PBEsol on HSE06 geometries run on beta-Ga2O3 (C2/m), Rh substituting for Ga, charge +2, spin 1, on the Ga site with 6 O at a mean 2.00 Å, about Cs symmetry, nucleus: Ga with 4 O at 1.81 to 1.91 Å, 3.38 Å from the atom with the most spin, mean of 2 alike finished: ⁶⁹Ga quadrupole coupling constant = 29.2 MHz, Voronoi spin population of the atom = 0.003 electrons
RPBE at r2SCAN's lattice run on hexagonal La2O3 (P-3m1), Hf on La's site next to N on O's site, charge -2, at a 4-fold site of O, C1 but nearly Cs symmetry finished: N–Hf bond length at the defect = 2.030 Å
HISS run on an O vacancy in amorphous In-Si oxide (In:Si = 5:1) (remark: a learned potential made the glass; not checked against measurements; leaves out sites that trap nothing; some of its traps are shallow in r2SCAN, and may ionise in a larger cell) finished: SD of the (+2/0) CTL over sites = 0.55 eV, std. dev. of ε(+2/0) across sites, each charge state taken after any hop to lower energy = 0.49 eV, σ[ε(+2/0)] over sites, both charges kept on one site = 0.55 eV
ωB97M-V/C-PCM//B3LYP-D4 run on Si-Si bond oxidation in an aqueous medium with HO2⁻ as the oxidant (silicon represented by a Si(SiH3)(OH)2-SiH3 cluster), 6 extra explicit H2O, [etchant] = 1 M, multistep oxidation pathway (remark: this method missed its lab check) finished: activation free energy at 25 °C (largest rise from the reactants or any earlier minimum) = 37.6 kJ/mol, log10 of the reaction rate per bond in 1/s from the Eyring equation at 25 °C with 1 M etchant = 6.2
LAK on r2SCAN geometries run on a-In–Ga–Zn–O with cation ratio In:Ga:Zn = 10:1:1, In atom (bonded to 5 O; 3.20 Å from the defect) at an O vacancy with one H 2.5 Å away (charge -1; as H on metal; the missing O was bonded to 2 In and 1 Ga; the metals nearest to the vacant site are In at 1.4 Å, Ga at 1.6 Å, In at 2.2 Å, In at 3.2 Å and In at 3.5 Å) (remark: such values missed their lab check, which had only other elements; a learned potential made the glass; metals trap two of the electrons, and in HSE06 such forms are almost never as stable as charge +1) finished: nuclear quadrupole interaction constant C_Q(¹¹⁵In) = -241 MHz
r2SCAN+rVV10 run on polar Pca2₁ Hf0.5Zr0.5O2 containing Ba on 6.25% of cation sites together with compensating O-site vacancies on 3.12% of O sites, (111) layer biaxially strained by 0%, one Hf15Zr15Ba2O62 quasirandom cell, no configurational averaging finished: mass density ρ = 8.079 g/cm^3, effective IR-active phonon frequency = 296 1/cm
TASK on r2SCAN+rVV10 geometries run on (001)-oriented polar orthorhombic HfO2 (space group Pca2_1) between short-circuited (110)-oriented tungsten electrodes, 8 cation planes thick, bcc W strained to fit the film, abrupt single-domain model, polarization counted from cubic fluorite, with 1/2 O added for each outermost cation at its top interface (remark: not checked against measurements; such voltages were far off in lab checks, mostly with the wrong sign) finished: internal bias voltage at zero displacement field (top minus bottom electron barrier height) = 0.02 V
DD-r2SCAN run on monoclinic HfO2, S–Cu complex (S_O–Cu_i), charge-state-specific ground-state geometry (remark: not checked against measurements) finished: relaxation volume in charge state -1 with the Fermi level at the valence band maximum = 23.8 Å3, relaxation volume in charge state -1 with the Fermi level at the conduction band minimum = 22.6 Å3, rate of change of the formation energy with equibiaxial tensile strain in (001), charge -1, Fermi level at the top of the valence band = -265 meV/%, formation energy change per unit tensile strain under [100] uniaxial stress, q = -1, EF at the valence band maximum = -234 meV/%
RPBE//r2SCAN+rVV10 run on bare InP(111)A(2×2) slab, reaction Sb(CH3)3(g) → Sb(CH3)2* + CH3* (dissociative adsorption; Sb(CH3)2 goes to the P atom and CH3 to the In atom) at two bonded surface atoms (bare In and bare P), 1.80 nm² supercell (remark: not checked against measurements) finished: pre-reaction adsorption energy, negative when bound = -0.05 eV, E_rxn (product vs. separated reactants) = 0.88 eV, E(product, best site found) − E(separated reactants) = 0.29 eV
DFT-r2SCAN run on hcp Ru Σ7 (0001) twist grain boundary containing Pd, most stable site, solute coverage of 1 atom per 1.33 nm² finished: nearest Ru neighbour distance from the Pd solute = 2.50 Å, q_Bader of the Pd solute = -0.28 e, V_Voronoi of the Pd solute = 14.7 Å3
r2SCAN+rVV10 run on α-cristobalite SiO2(101) with 4.9 single silanols per nm², band of the bend of OH bonded to Si (mixed with the Si-O stretch of OH bonded to Si; motion of the slab's own bonds; the lower in wavenumber of 2 such; 3 modes per cell) at the reacting site after the step O-HfCl3* + glycol → O-HfCl2(OCH2CH2OH)* + HCl (earlier: HfCl4 binds at O-H and loses Cl as HCl), 1.6 nm² cell (remark: not checked against measurements; the product may have lower forms) finished: infrared band strength per cell for out-of-plane polarisation = 200 km/mol
rev-vdW-DF2 run on inward hopping of F at the Si termination of IrSi(011), axis order b < a < c, 1.3 nm⁻² of F, most stable site (depth ≤ 2.15 Å) to most stable site (depth 2.15–4.3 Å) (remark: not checked against measurements; a host atom moved far off its site; a whole plane shifted sideways, so it may depend on the slab's size) finished: effective barrier for the overall process, ZPE not included = 0.94 eV, ZPE correction to Ea = 0 eV, kinetic prefactor (300 °C) = 2.9e+12 s⁻¹